{"formula": "*Al(CH3)2 + *RuCl2(CO)3 → *Al(CH3)2Cl + *RuCl(CO)3 on the mixed Al/Ru-terminated RuAl(110) surface", "xc": "RPBE//rev-vdW-DF2", "remark": "this method puts whole depositions too far uphill", "ΔE_rxn (species adsorbed separately) [eV]": -0.49}
{"formula": "interstitial H near the interface of Al2O3 on Al0.25Ga0.75N(0001)", "case": "4.6 Å into the amorphous Al2O3 from interface 2, the N face, (000-1), of Al0.25Ga0.75N against Al2O3, bonded to 1 O at charge +1, bonded to 1 Al at charge -1", "xc": "DFT-HSE06", "remark": "one site in one model; a metastable level; this method missed its lab check; includes rebonding", "Franck–Condon (vertical) charge transition level, 0 → -1, above the Al0.25Ga0.75N valence band edge [eV]": 3.59, "relaxation energy after the vertical transition from charge 0 to -1 [eV]": 2.15, "1D configuration coordinate offset ΔQ, charge states 0/-1 [amu^½ Å]": 3.0}
{"formula": "amorphous InGaZnO_x (In/Ga/Zn molar ratio 1/1/2)", "case": "In atom (with a share of the trapped electrons; neighbours O at 2.15, 2.24, 2.25 and 2.37 Å; nearest metal Ga at 2.76 Å; 2.87 Å from the defect) at interstitial H (charge -1; as a hydroxyl; nearest metals Zn at 2.4 Å, In at 2.6 Å, In at 2.7 Å, Ga at 2.9 Å and Zn at 2.9 Å)", "xc": "LAK ΔSCF on r2SCAN geometries", "remark": "not checked against measurements; a learned potential made the glass; it may ionize in a larger cell; metals trap two of the electrons, and in HSE06 such forms are almost never as stable as charge +1; includes a lasting rearrangement of the glass; without the cell's charged background, about 0.2 eV higher per unit of positive charge", "E_B(In 3d) − ⟨E_B(In 3d, defect-free film)⟩ [eV]": -0.43}
{"formula": "SiO2/Si0.5Ge0.5(001) interface with the Si0.5Ge0.5 strained to Si", "case": "Si dangling bond (backed by two Si and one Ge, a centre of the Pb family) near the interface, 0.9 Å into the Si0.5Ge0.5 from interface 1, total charge 0, reaction: Si-H + H2O → Si-OH + H2", "xc": "DFT-r2SCAN", "remark": "one path at one site in one model; not checked against measurements", "energy at the top of the reaction barrier, taking the isolated uncharged passivated site plus H2O in vacuum as zero [eV]": 1.36, "product-state energy referenced to the isolated neutral passivated defect and gaseous H2O [eV]": -0.49}
{"formula": "SiH2Cl2 at the Si-terminated (111) surface of CoSi2 precovered by 0.7 iPr-dad per nm²", "case": "1.49 nm² cell, iPr-dad: 1,4-diisopropyl-1,4-diazabutadiene", "xc": "rev-vdW-DF2", "r(Cl–Si) within the adsorbate [Å]": 2.06, "r(Si–H) within the adsorbate [Å]": 1.48}
{"formula": "aluminum arsenide", "sg": "F-43m", "case": "PKA on the As sublattice, 46.9 eV PKA bonded to 4 Al, 144-atom supercell, 0 K, recoil along [-0.08 -1 -0.75], 33° from the direction to a bonded neighbor, impact parameter 0.6 Å relative to the As atom 4.0 Å ahead, single trajectory", "xc": "r2SCAN molecular dynamics", "E_kin of the PKA at 6.19 fs [eV]": 43.87, "E_kin of the PKA at 8.32 fs [eV]": 41.24, "E_kin of the PKA at 12.82 fs [eV]": 35.05, "E_kin of the PKA at 17.67 fs [eV]": 31.71, "E_kin of the PKA at 26.88 fs [eV]": 20.62, "E_kin of the PKA at 40.86 fs [eV]": 7.88}
{"formula": "abstraction reaction SiCl(CH3)3 + Br → SiCl(CH2)(CH3)2 + HBr in the gas phase", "xc": "transition-state theory with Eckart tunneling on CCSD(T)//ωB97X-D3(BJ)", "remark": "this method's rates of abstraction were about tenfold off measurements; a lower saddle may exist; its basis overbinds saddles with such heavy atoms, so the barrier is probably too low", "log10(k_∞/cm³ molecule⁻¹ s⁻¹) at 100 °C": -19.0, "log10(k_∞/cm³ molecule⁻¹ s⁻¹) at 200 °C": -17.4, "log10(k_∞/cm³ molecule⁻¹ s⁻¹) at 300 °C": -16.3, "log10(k_∞/cm³ molecule⁻¹ s⁻¹) at 400 °C": -15.5}
{"formula": "amorphous InGaZnO_x (In/Ga/Zn molar ratio 3/2/1)", "case": "O atom (bonded to 3 In; to 4 In without the defect; 3.53 Å from the defect) at interstitial H (charge -1; as a hydroxyl; nearest metals In at 2.6 Å, Ga at 2.6 Å, In at 2.6 Å, In at 2.6 Å and Ga at 2.9 Å)", "xc": "LAK on r2SCAN geometries", "remark": "such values missed their lab check; a learned potential made the glass; it may ionize in a larger cell; metals trap two of the electrons, and in HSE06 such forms are almost never as stable as charge +1", "¹⁷O quadrupolar coupling constant C_Q [MHz]": 1.97}
{"formula": "OH-terminated anatase TiO2(001) (4.7 terminal OH nm⁻²)", "case": "Si atom (in ClH2Si; bonded to 2 H and Cl, and to O of the surface) of the adsorbed product of the step O-H* + SiH2Cl2 → O-SiH2Cl* + HCl, coverage 0.78 × 10¹⁴ cm⁻²", "xc": "r2SCAN ΔSCF on r2SCAN+rVV10 geometries", "remark": "its lab check passed, but had no case like this; the real surface's full reconstruction is left out; the product may have lower forms", "binding energy E_b of the silicon 2p3/2 level with respect to the vacuum level of the surface without adsorbates (calibrated to one measured line) [eV]": 107.32}
{"formula": "the gas-phase protolysis WOCl3I + HI → WOCl2I2 + HCl", "xc": "PW6B95-D3(BJ)//ωB97X-D3(BJ)", "remark": "the same calculation in ωB97M-V missed its lab check on activation energies", "enthalpy of activation at 298 K (singlet pathway, from separated reactants) [kJ mol⁻¹]": 41.0}
{"formula": "bare TiN(100)", "case": "etch step *NH2 + *NH → *N + NH3(g) (NH3 forming from NH2 and a neighbouring NH; once the site has reacted with 3 HBr), 1.16 nm² cell", "xc": "RPBE//r2SCAN+rVV10", "remark": "not checked against measurements; a higher saddle may lie on the way; its electronic state is in doubt; the initial surface may have a lower form; the reference surface relaxed to a lower form; the saddle covers only a later part of the step; the saddle covers only part of the step", "reverse barrier height referenced to the adsorbed products [eV]": 1.73}
{"formula": "HfZrO4", "sg": "Pc", "case": "F on O's site next to Ti on Hf's site, polar orthorhombic phase, Hf and Zr in alternate (001) planes, charge +2, spin 1/2, on the O site with 1 Hf and 2 Zr at a mean 2.11 Å, about C1 symmetry, nucleus: O with 2 Hf at 2.02 to 2.20 Å and 1 Zr at 2.15 Å, 4.99 Å from the atom with the most spin", "xc": "DFT-HSE06", "¹⁷O isotropic hyperfine coupling constant [MHz]": -2.83, "electron–nuclear dipolar coupling constant T for ¹⁷O (A∥ = A_iso + 2T) [MHz]": -2.79, "nuclear quadrupole coupling constant of ¹⁷O [MHz]": 1.70, "nuclear quadrupole coupling asymmetry η": 0.35, "site spin magnetisation (Voronoi-cell integration) [electrons]": 0.015, "p-orbital spin population in the atom's PAW sphere [electrons]": 0.014}
{"formula": "gas-phase oxidative addition of N2H4 to the Ir amidinate Ir(Me-amd)(CO)2 to give Ir(Me-amd)(NH2)2(CO)2", "case": "Me-amd: N,N'-dimethylacetamidinate", "xc": "r2SCAN-D4//ωB97X-D3(BJ)", "remark": "the same calculation in ωB97M-V missed its lab check on transition metals' reaction enthalpies", "ΔH_r(T = 298 K) [kJ mol⁻¹]": -71.2}
{"formula": "splitting of the Si–Cl bond in Si(SiH3)3–Cl (a cluster mimicking Si after halogen-based etching) by molecular water under aqueous conditions", "case": "associative route in pure H₂O, 2 explicit waters in addition to the reactants", "xc": "DLPNO-CCSD(T)/CBS//B3LYP-D4 plus ωB97M-V/SMD solvation", "remark": "this method missed its lab check; no saddle was found, so a constrained structure stands in for it", "G_rel of the 1st TS (forming Si–O bond, 25 °C, zero at separated reactants) [kJ mol⁻¹]": 28.2}
{"formula": "gas-phase formation of Mo(CH2CHCH2)3(SiH3) and CH3CHCH2 from Mo(CH2CHCH2)4 and SiH4 by silylation", "xc": "ωB97M-V//ωB97X-D3(BJ)", "ratio of the Eckart tunneling-corrected to the uncorrected rate constant for the highest TS at 100 °C": 1.4, "ratio of the Eckart tunneling-corrected to the uncorrected rate constant for the highest TS at 200 °C": 1.2, "ratio of the Eckart tunneling-corrected to the uncorrected rate constant for the highest TS at 300 °C": 1.1, "ratio of the Eckart tunneling-corrected to the uncorrected rate constant for the highest TS at 400 °C": 1.1}
{"formula": "clean Ag(111)", "case": "ordered monolayer of C6H6O (R-OH → RO* + ½ H2, R = phenyl), molecular coverage 3.47 nm⁻², 1 per periodic cell", "xc": "BEEF-vdW on rev-vdW-DF2 geometries", "remark": "this kind of calculation missed its lab check; such changes were mostly too negative", "work function difference (coated minus uncoated) [eV]": 0.15}